Computed values

Ge₄SeTe₃ in P2/c, No. 13, (010) surface plane, top layer 2 Te, then 2 Ge
functional: r2SCAN+rVV10
half the trace of the surface stress tensor (tensile positive): 0.4 N/m

GeSiS4 in I-4, (110) surface, ending in half a plane of Ge over S, from the bulk band edges
functional: DFT-r2SCAN
EA: 4.0 eV

FeO₄Ru in P2₁/c, No. 14, (101̄) surface plane, top layer 2 O, then FeRu
functional: DFT-r2SCAN
surface energy γ: 1.2 J/m²

w-BN in P6₃mc, No. 186, Hᵢ
functional: r2SCAN with HSE06 band edges
remark: further charges may be stable
full width at half maximum of the emission band at room temperature for hole capture at charge -1: 1.01 eV

SbOF in Pnma
functional: r2SCAN+rVV10
formation energy per atom: -1.9 eV/atom

AgMnO₄P in P1̄, No. 2, (010) surface plane, top layer Ag, then O (out of AgO), Ag (out of AgO) and PO
functional: r2SCAN+U
shift of the outer Ag atoms toward the vacuum, relative to the slab midplane: -0.82 angstrom

NiVO3 in P-1, (10-1) surface, ending in O over 2 O
functional: r2SCAN+U
shift of the outer O atoms toward the vacuum, relative to the slab midplane: -0.09 angstrom

monoclinic O₂Zr, Fᵢ-N_O
functional: PBE0
remark: N_O–F_i(+3) can rearrange into a lower defect; the host may rearrange around N_O–F_i(+3); N_O–F_i can rearrange into a lower defect
metastable trap level Et − Ev (+3/+2): 2.34 eV

Ba₂Bi₂Zn in Ibam, No. 72, Li_Zn, defect formation energy minimized over growth conditions
functional: r2SCAN+rVV10 with HSE06 band edges
E_form at the VBM (q = 0): 0.17 eV
E_form at the VBM (q = -1): 0.18 eV

Ti4CO5 in C2/m, (201) surface, ending in O over O, Ti and Ti
functional: r2SCAN+U
E_vac − EF: 4.4 eV

F₄In₂Mg in C2/c, No. 15, (010) surface plane, top layer 2 In, then 2 F and MgF₂, from the bulk band edges
functional: DFT-HSE06
ionization potential (IP): 4.5 eV

cubic O₃Sc₂ in Ia3̄, No. 206, V_O-F_O
functional: DFT-r2SCAN
lowest energy found at a separation of 3.64 Å relative to the nearest-neighbor pair (charge state +3): 0.06 eV
lowest energy found at a separation of 3.99 Å relative to the nearest-neighbor pair (charge state +3): 0.37 eV
lowest energy found at a separation of 4.2 Å relative to the nearest-neighbor pair (charge state +3): 0.33 eV
lowest energy found at a separation of 4.24 Å relative to the nearest-neighbor pair (charge state +3): 0.43 eV
lowest energy found at a separation of 4.34 Å relative to the nearest-neighbor pair (charge state +3): -0.04 eV
lowest energy found at a separation of 4.48 Å relative to the nearest-neighbor pair (charge state +3): -0.11 eV